Computed values

## Ca4PoTe3 [Pm-3m]
DFT (PBEsol) results
directional harmonic mean hole mass ⟨1/m_h*⟩⁻¹: 0.276 m₀
isotropic shear modulus μ (Hill approximation): 24.43 GPa
VRH Young's modulus: 60.73 GPa
highest Γ-point phonon frequency of the simulation cell: 174.8 1/cm
alloy formation enthalpy from the Fm-3m parent compounds CaPo and CaTe: 4.041 meV per atom
isotropic Poisson ratio (VRH): 0.243